DFT results

| formula | symmetry | method | formation energy [eV/atom] |
|---|---|---|---|
| RbW2O6 | Fd-3m | DFT (LDA) | -2.4 |